Simulation summary

r²SCAN predicts that an O atom (bonded to 3 Ga; 3.23 Å from the defect) at an O vacancy (charge +2; the missing O was bonded to 3 Ga; nearest metals Ga at 2.1 Å, Ga at 2.5 Å, Ga at 2.8 Å, Ga at 3.1 Å and Ga at 3.2 Å) in amorphous In-Ga oxide (In:Ga = 1:5) (remark: such values missed their lab check; a learned potential made the glass) has a quadrupole coupling C_Q of ¹⁷O of 5.01 MHz and a field-gradient asymmetry η of 0.38.
optB86b-vdW gives the ZrSSe-on-SnS₂ bilayer, with the ZrSSe layer ordered Se-Zr-S upward, going from AbC AbC to AbC BcA stacking by sliding (sites lettered from the bottom, anions in capitals, strained to a common lattice) (remark: not checked against measurements; sensitive to the choice of valence shells) an interlayer binding energy (in AbC AbC stacking) of 21.88 meV/Å², a sliding barrier (out of AbC AbC stacking) of 28.02 meV per unit cell, a sliding barrier per area (out of AbC AbC stacking) of 2.378 meV/Å², a sliding barrier (out of AbC BcA stacking) of 8.33 meV per unit cell and a peak interlayer shear stress (out of AbC AbC stacking) of 489 MPa.
r2SCAN+rVV10 on rescaled r2SCAN geometries gives an interstitial S atom (Sᵢ) in Ta₂N (P3̄1m, trigonal) (most stable site, S taken from H2S with release of H2) (remark: not checked against measurements; the lowest interstitial has a host atom off its site, which may take a high barrier to reach; in the undisturbed crystal it would dissolve less, bind to vacancies more strongly and perhaps move faster) a solution energy (without zero-point energy) of 2.79 eV and a solution energy (with zero-point energy from r2SCAN) of 2.73 eV.
r²SCAN gives a Si-on-In substitution complexed with a Be-on-Ga substitution (Si_In–Be_Ga) in CuAu-I ordered GaInAs₂ (In and Ga in alternate (001) planes (the real alloy is mostly random), charge 0) a Bader charge of In (mean over 2 atoms 3.5 Å from the defect's centre) of 0.70 e, a Bader charge of As (one atom 4.1 Å from the defect's centre) of -0.93 e, a Bader charge of As (one atom 4.3 Å from the defect's centre) of -0.75 e, a Bader charge of In (one atom 4.6 Å from the defect's centre) of 0.70 e, a Bader charge of Ga (one atom 5.4 Å from the defect's centre) of 0.68 e and a Bader charge of In (one atom 5.5 Å from the defect's centre) of 0.70 e.
harmonic transition-state theory on RPBE//rev-vdW-DF2 gives TiF₄* → TiF₃* + F* on the Si/Ti-terminated C54-TiSi₂(131) surface (lattice parameters a < b < c) (remark: the barrier may be too low, as DFT didn't follow the whole path) a log10 of the forward rate constant in s⁻¹ (200 °C) of 10.7, a log10 of the forward rate constant in s⁻¹ (300 °C) of 11.0, a log10 of the forward rate constant in s⁻¹ (400 °C) of 11.3, a log10 of the backward rate constant in s⁻¹ (300 °C, per site at unit coverages) of 2.8 and a log10 of the reaction probability per collision from the gas (300 °C) of 0.0.
HSE06 predicts that a Zr-on-La substitution complexed with a N-on-O substitution (Zr_La–N_O) in hexagonal La₂O₃ (in its lowest form at each charge) (remark: the supercell may bias an open shell's anisotropy; its two charges lie on unlike sites or axes; not checked against measurements) has a transition level above the valence band top at a hydrostatic volume change of -1.5% (+3/0) of 2.018 eV, a transition level above the valence band top at a hydrostatic volume change of +1.5% (+3/0) of 2.073 eV, a transition level above the valence band top at -2% biaxial strain in the (001) plane (+3/0) of 1.937 eV, a transition level above the valence band top at +2% biaxial strain in the (001) plane (+3/0) of 2.063 eV, a transition level above the valence band top at -1% strain under uniaxial stress along [100] in the most favourable orientation (+3/0) of 2.011 eV and a transition level above the valence band top at +1% strain under uniaxial stress along [100] in the most favourable orientation (+3/0) of 2.045 eV.
r²SCAN gives TaKO₃ (Pm3̄m, cubic) (cubic perovskite structure, in tension along [100], other stresses relaxed) (remark: past the first instability in r2SCAN) a lowest phonon frequency (over a small supercell's wavevectors without the translations, negative if imaginary, at 1% tensile strain) of -3.83 THz, a lowest phonon frequency (over a small supercell's wavevectors without the translations, negative if imaginary, at 2.5% tensile strain) of -6.47 THz, a lowest phonon frequency (over a small supercell's wavevectors without the translations, negative if imaginary, at 5% tensile strain) of -9.34 THz, a lowest phonon frequency (over a small supercell's wavevectors without the translations, negative if imaginary, at 10% tensile strain) of -12.60 THz and a lowest phonon frequency (over a small supercell's wavevectors without the translations, negative if imaginary, at 17.5% tensile strain) of -14.63 THz.
rev-vdW-DF2 gives the reaction H2* → 2 H* on Al-terminated Al3Ta(110) precovered with 6.5 I per nm² (1.4 nm² cell) (remark: this method missed its lab check on clean surfaces' barriers; the surface itself rearranges; the layer rearranges into a lower form than its reference; the layer has a lower arrangement that the search missed; the layer rearranges into a higher form than its reference, and a lower one may exist; the saddle is mainly another motion than the bond's breaking) a reverse activation barrier from the separately adsorbed products of 1.07 eV.
BEEF-vdW on rev-vdW-DF2 geometries gives an ordered monolayer of the aminosilane C14H16F17NSi (O-H* + R-SiMe2(NMe2) → O-SiMe2R* + HNMe2, R = 1H,1H,2H,2H-perfluorodecyl) on hydroxylated (11̄02) surface of α-Al₂O₃, with 4.1 terminal and 4.1 bridging OH per square nanometre (remark: not checked against measurements; a small difference, which magnifies errors) a reaction energy per added molecule (on going from 2.05 to 2.74 per nm², negative if favourable) of -0.5 eV.
ωB97M-V/SMD//B3LYP-D4 with 12 explicit outer waters gives [Cd(C₃H₄N₂)(H₂O)₅]²⁺ + C₃H₄N₂ ⇌ [Cd(C₃H₄N₂)₂(H₂O)₄]²⁺ + H₂O in water (ligand, in any protonation state: imidazole) (remark: this method missed its lab check; the method's mean absolute error on like measurements is 2.5 log units) a log10 of the binding constant at 25 °C of 2.2 and a standard Gibbs energy of reaction at 25 °C of -12.6 kJ/mol.
PBE0-D3(BJ)/SMD//B3LYP-D4 gives the aqueous-phase reaction between HF and Si(OH)₃(CH₂F) forming CH₃F and SiF(OH)₃ (undissociated molecules at 1 mol/L in pure water, no explicit solvent) (remark: checked against only a few measurements; the continuum hydrates HF too weakly) a Gibbs energy of reaction at 25 °C of -150.4 kJ/mol.
PBEsol on HSE06 geometries gives a Sc-on-Hf substitution complexed with a Nb-on-Hf substitution (Sc_Hf–Nb_Hf) in monoclinic HfO₂ (charge +1, spin 1/2, about C1 symmetry, nucleus: Hf with 7 O at 2.03 to 2.23 Å, 2.15 Å from the atom with the most spin) a net spin on the atom (in its Voronoi cell) of -0.010 electrons.
RPBE predicts that a substitutional Sc impurity (Sc_Fe) in alpha-Fe (remark: this method missed its lab check) has a change in formation energy at a hydrostatic volume change of -1.5% of 131 meV, a change in formation energy at a hydrostatic volume change of +1.5% of -134 meV, a change in formation energy at -2% biaxial strain in the (110) plane of 208 meV, a change in formation energy at +2% biaxial strain in the (110) plane of -194 meV, a change in formation energy at -1% strain under uniaxial stress along [100] of 26 meV and a change in formation energy at +1% strain under uniaxial stress along [100] of -27 meV.
transition-state theory on HSE06-D3(BJ)//r2SCAN+rVV10 gives the reaction O-SnBr3* + H2O → O-SnBr2(OH)* + HBr (co-reactant's ligand exchange; following O-H* + SnBr4 → O-SnBr3* + HBr; the grafted Sn is bonded to one O and one OH of the surface) on hydroxylated rutile SnO₂(110) at terminal and bridging OH coverages of 4.7 and 4.7 per nm² (1.29 nm² cell) (remark: r2SCAN+rVV10 missed its lab check on barriers; sensitive to the slab's thickness; the products lie above the transition state) a log10 of the rate of crossing the barrier in s⁻¹ (from the gas at 1 Torr, per free site, 100 °C) of -2.5, a log10 of the rate of crossing the barrier in s⁻¹ (from the gas at 1 Torr, per free site, 200 °C) of -1.6, a log10 of the rate of crossing the barrier in s⁻¹ (from the gas at 1 Torr, per free site, 300 °C) of -1.1, a log10 of the rate of crossing the barrier in s⁻¹ (from the gas at 1 Torr, per free site, 400 °C) of -0.6, a log10 of the rate constant of crossing the barrier in s⁻¹ (from the adsorbed state, 100 °C) of 0.1 and a log10 of the rate constant of crossing the barrier in s⁻¹ (from the adsorbed state, 200 °C) of 2.7.
r2SCAN+rVV10 gives Fe_2 cluster on the clean ZrN(100) surface (lowest flat-lying form) a shortest Fe-Fe distance within the cluster of 2.27 Å, a shortest distance to a surface N atom of 1.88 Å, a net Bader charge on the cluster of -0.21 e, a net Hirshfeld spin moment on the cluster of 6.0 μB and an adhesion energy against the free cluster frozen in this shape (positive if bound) of 4.58 eV.
r²SCAN predicts that an O atom (bonded to 2 In and 1 Zn; 2.63 Å from the defect) at an O vacancy holding one H (charge +1; as H on metal; the missing O was bonded to 3 In; nearest metals In at 2.0 Å, In at 2.0 Å, In at 2.2 Å, Zn at 3.3 Å and In at 3.6 Å) in amorphous InZnO_x (In/Zn = 5/1) (remark: not checked against measurements; a learned potential made the glass; without the cell's charged background, about 0.2 eV higher per unit of positive charge; with the core hole its sign may differ) has an initial-state O 1s binding-energy shift (relative to its element's mean in the defect-free film) of -0.57 eV and an initial-state O 1s binding-energy shift (relative to the same atom without the defect) of 0.26 eV.
PBE0-D3(BJ)/SMD//B3LYP-D4 predicts that the reaction of HF with TaO(OH)₂–OTaO(OH)₂ (model compound for Ta₂O₅) that cleaves the Ta–O linkage in aqueous solution (no further explicit waters, etchant at 1 mol/L, a path on which the metal first binds the new group) (remark: this method missed its lab check; the change with temperature is unreliable; the metal has fewer neighbors than in many solids, so may react far more easily than its film; the metal may hold too few waters; ωB97M-V's barriers on metals are below measured ones; forms with a further bridge, which can be much lower, were left out) has a log10 of the Eyring rate per bond in s⁻¹ (80 °C, 1 mol/L of etchant) of 3.4.
r2SCAN+rVV10 with HSE06 band edges gives a Re-on-As substitution (Re_As) in alpha-As₂Se₃ (on the 4e site with 3 Se neighbours at a mean 2.43 Å, with chemical potentials relative to the elements of 0 eV for Re and 0 eV for As) (remark: a lower state may be missing; not checked against measurements) a formation energy with Fermi level in mid gap of 2.14 eV.
r²SCAN predicts that an O atom (bonded to 2 In and 2 Zn at 1.88 to 2.23 Å) in amorphous InZnO_x (In/Zn = 1/1) (defect-free, quenched sample 6) (remark: such values missed their lab check; a learned potential made the glass) has a quadrupole coupling C_Q of ¹⁷O of -1.28 MHz and a field-gradient asymmetry η of 0.57.
LDA on rescaled PBEsol geometries predicts that the (202̄1) face of Co (P6₃/mmc, hexagonal) (unreconstructed, terrace ending in a close pair of planes, vicinal to (10-11), lowest-energy edge termination in PBEsol, whose least coordinated atom is Co with 8 neighbours) (remark: not checked against measurements) has a surface energy of 3.12 J/m2. When Co (phase not stated) is measured, the mean surface energy is 1.95 J/m² (at melting point).
r2SCAN + Kubo-Greenwood on PBEsol geometries gives Cr randomly substituted for Mo in Mo (Im3̄m, cubic) (6.0 per 100 lattice sites, begun with parallel moments, atoms at rest, averaged over directions) (remark: the extrapolation to zero broadening is over 20% unsure; some moments ended antiparallel, which may not be the lowest order; this functional tends to overestimate metals' moments) a residual resistivity of one spin channel alone (spin parallel to the starting moments) of 3.2 μΩ cm and a residual resistivity of one spin channel alone (spin antiparallel to the starting moments) of 2.2 μΩ cm.
r²SCAN predicts that a Ga atom (bonded to 4 O; 3.13 Å from the defect) at interstitial H (charge -1; as H on metal; nearest metals Ga at 1.8 Å, Zn at 1.8 Å, Zn at 2.8 Å, In at 2.9 Å and Ga at 3.1 Å) in amorphous 1:3:2 indium-gallium-zinc oxide (remark: not checked against measurements; a learned potential made the glass; usually not the lowest form at this charge; without the cell's charged background, about 0.2 eV higher per unit of positive charge; with the core hole its sign may differ) has an initial-state Ga 1s binding-energy shift (relative to its element's mean in the defect-free film) of -0.38 eV and an initial-state Ga 1s binding-energy shift (relative to the same atom without the defect) of -0.03 eV.
LC-ωPBE-D3(BJ)/SMD//B3LYP-D4 predicts that the aqueous-phase reaction between HF and Ge(OH)(OGeOH) forming GeF(OH) and Ge(OH)₂ (undissociated molecules at 1 mol/L in pure water, no explicit solvent) (remark: checked against only a few measurements; the continuum hydrates HF too weakly) has a Gibbs energy of reaction at 25 °C of -39.9 kJ/mol.
binary-encounter-Bethe (BEB) theory on Hartree-Fock orbitals with an ωB97M-V threshold predicts that gaseous Fe(cod) (name: (1,5-cyclooctadiene)iron) (remark: not checked against measurements; spin-contaminated) has a total electron-impact ionization cross section at 50 eV of 22.3 Å², a total electron-impact ionization cross section at 70 eV of 23.6 Å², a total electron-impact ionization cross section at 100 eV of 23.1 Å², a total electron-impact ionization cross section at 200 eV of 18.7 Å², a total electron-impact ionization cross section at 500 eV of 11.2 Å² and a total electron-impact ionization cross section at 1000 eV of 6.86 Å².